trigonal Ag$_5$Ge$_2$O$_6$ (P$\bar{3}$1m, trigonal) was studied in r²SCAN, where its O quadrupolar coupling magnitude equals 4.82 MHz and its highest zero-field quadrupole resonance frequency of the O nuclei equals 1.43 MHz.